DFT results

Within transition-state theory on rev-vdW-DF2//r2SCAN+rVV10 (no better than guessing on published processes), the initial uptake of (1-ethyl-1,4-cyclohexadiene)(ethylbenzene)ruthenium after the inhibitor butanethiol (100 Pa; a full layer wherever it stays) on bare TiN(100) substrate compared with an amorphous Si3N4 substrate exposing 4.3 NH2 and 4.3 NH sites per nm² (precursor pressure of 10 Pa) (remark: this method missed its lab check on sticking probabilities; first steps on ideal surfaces, not a film's selectivity; one patch of a glass that a learned potential made; the limits are for a further step that takes 1 s or no time; the slab has a lower form; this approach missed its lab check on selectivity; uptake on Si3N4 is rough; uptake on TiN(100) may be too low) is found to have a lower bound of log10 of the TiN(100)-to-Si3N4 uptake-rate ratio at 150 °C of -66.5, a lower bound of log10 of the TiN(100)-to-Si3N4 uptake-rate ratio at 250 °C of -53.5, a lower bound of log10 of the TiN(100)-to-Si3N4 uptake-rate ratio at 350 °C of -44.7, an upper end of the estimated range of log10 of the TiN(100)-to-Si3N4 uptake rate ratio at 150 °C of -60.4, an upper end of the estimated range of log10 of the TiN(100)-to-Si3N4 uptake rate ratio at 250 °C of -49.3 and an upper end of the estimated range of log10 of the TiN(100)-to-Si3N4 uptake rate ratio at 350 °C of -41.7.